SbSiTe3 [R-3, no. 148] was studied in r2SCAN meta-GGA, where its band edge's slope at 300 K (conduction edge at a fixed lattice) equals -0.27 meV/K, its band edge's zero point shift (conduction edge at a fixed lattice) equals -28 meV and its band edge's shift at 300 K (conduction edge at a fixed lattice) equals -93 meV.

orthorhombic perovskite calcium zirconate was studied in r2SCAN meta-GGA, where its band edge's slope at 300 K (valence edge at a fixed lattice) equals 0.41 meV/K, its band edge's zero point shift (valence edge at a fixed lattice) equals 284 meV and its band edge's shift at 300 K (valence edge at a fixed lattice) equals 348 meV.